{"compound": "orthorhombic Al4PAs3", "space_group": "Pmm2", "system": "+2.25% biaxial strain in the (001) plane, other dimensions held", "method": "HSE06@PBE", "calculated Eg^dir [eV]": 2.043}
{"compound": "tetragonal BaAl2TiO6", "space_group": "P4/mmm", "method": "MACE-MPA-0 (machine-learned potential)", "volume per atom [A^3/atom]": 10.7}
{"compound": "monoclinic Fe2Pt2PdNi", "space_group": "Cm", "system": "+1.2% uniaxial strain along [100]", "method": "LDA", "lattice constant a [Å]": 8.259, "cell parameter along the b axis [Å]": 3.740, "c lattice constant [Å]": 5.220, "density [g/cc]": 14.36, "avg. NN distance rNN [Å]": 2.590, "shortest bond length from Pt to its first coordination sphere [Å]": 2.585}
{"compound": "In3GaP4", "space_group": "Cmmm", "method": "MACE-MPA-0 (machine-learned potential)", "volume per atom [A^3/atom]": 20.1}
{"compound": "MnFe2Ge", "space_group": "R-3m", "system": "+3% biaxial strain in the (0001) plane", "method": "PBE", "remark": "doubtful", "(0001) out-of-plane strain [%]": -1.526}
{"compound": "Au3Cu", "space_group": "Pm-3m", "method": "PET-OMAD-S (machine-learned potential)", "bulk elastic modulus [GPa]": 156}
{"compound": "wurtzite aluminium antimonide", "system": "at 0.5 GPa", "method": "HSE06+D3(BJ)", "calculated Eg^dir [eV]": 1.645, "measured": "AlSb (cubic) at ambient pressure: smallest direct gap = 2.3 eV (4.2 K, at the Γ point)"}
{"compound": "tetragonal Y2ScAlO6", "space_group": "P4/mmm", "system": "on the lattice of La2ScAlO6", "method": "SCAN", "reciprocal of the direction-averaged inverse hole effective mass [m_0]": 1.091}
{"compound": "monoclinic TaVS5", "space_group": "Pm", "system": "at 5 GPa", "method": "PET-OMat-S (machine-learned potential)", "volume per atom [A^3/atom]": 19.4}
{"compound": "IrCoNiAl", "space_group": "F-43m", "method": "r2SCAN", "net magnetic moment μ [μB per atom]": 0.70}
{"compound": "tetragonal zirconium titanate (ZrTiO4)", "space_group": "I-4m2", "system": "+0.8% biaxial strain in the (001) plane", "method": "rigid-ion Morse (force field)", "volume per atom [A^3/atom]": 13.0}
{"compound": "cubic Mg3CuO4", "space_group": "Pm-3m", "method": "r2SCAN", "density [g/cc]": 4.517, "avg. NN distance rNN [Å]": 2.096, "lattice constant a [Å]": 4.193, "⟨dNN⟩ (Cu site, 6-fold coordination) [Å]": 2.096}
{"compound": "Re2SSe3", "system": "two-dimensional (2D) nanosheet", "method": "r2SCAN", "remark": "doubtful", "vacuum work function [eV]": 4.27}
{"compound": "GaSe", "system": "sheet", "method": "PBE", "reciprocal of the direction-averaged inverse hole effective mass [m_0]": 3.166}
{"compound": "orthorhombic Zr11VO24", "space_group": "Pmm2", "method": "PBE", "lattice constant a [Å]": 7.262, "cell parameter along the b axis [Å]": 10.75, "c lattice constant [Å]": 5.282, "density [g/cc]": 5.795, "avg. NN distance rNN [Å]": 2.032, "shortest bond length from O to its first coordination sphere [Å]": 1.832}
{"compound": "Li2PbMgP2O8", "space_group": "P-3", "system": "-0.8% uniaxial strain along [11-20]", "method": "LDA", "calculated band gap [eV]": 4.66}
{"compound": "rhombohedral silver chromium disulfide (AgCrS2)", "space_group": "R3m", "system": "-1% biaxial strain in the (0001) plane", "method": "PBEsol", "calculated band gap [eV]": 0.39}
{"compound": "rock-salt TiN", "space_group": "Fm-3m", "system": "+1.5% biaxial strain in the (001) plane, other dimensions held", "method": "GFN1-xTB (tight binding)", "remark": "without LO-TO splitting", "top zone-centre optical mode [cm-1]": 283}
{"compound": "orthorhombic Cs4Si3S3", "space_group": "Fmm2", "method": "PBEsol", "volume per atom [A^3/atom]": 34.2}
{"compound": "trigonal MgZnSSe", "space_group": "P3m1", "method": "PET-MAD-S 1.6 (machine-learned potential)", "volume per atom [A^3/atom]": 22.8}
{"compound": "cubic LiCuTi4S8", "space_group": "F-43m", "system": "-2% uniaxial strain along [111]", "method": "PBE", "lattice constant a [Å]": 10.05, "density [g/cc]": 3.389, "avg. NN distance rNN [Å]": 2.328, "shortest bond length from Cu to its first coordination sphere [Å]": 2.256, "longest Cu–neighbour distance in the first coordination sphere [Å]": 2.266, "⟨ε⊥⟩ [%]": 0.626}
{"compound": "hexagonal ErFe6Ge6", "space_group": "P6/mmm", "method": "PBE", "E_f [eV atom⁻¹]": -0.29}
{"compound": "ZrPtNi2Si4", "space_group": "Pm", "system": "at 8 GPa", "method": "PBEsol", "longest Ni–neighbour distance in the first coordination sphere [Å]": 2.780, "volume change [%]": -5.529}
{"compound": "rhombohedral HfZrCN", "space_group": "R3m", "system": "+3% biaxial strain in the (0001) plane", "method": "PBEsol", "density of states within about 0.2 eV of the Fermi energy [states/eV per atom]": 0.247, "Fermi-surface average of vF [10⁵ m/s]": 8.220, "ΔE vs. the undeformed cell [meV per atom]": 34.51, "half-trace of the in-plane stress tensor (compression negative) [GPa]": 14.80}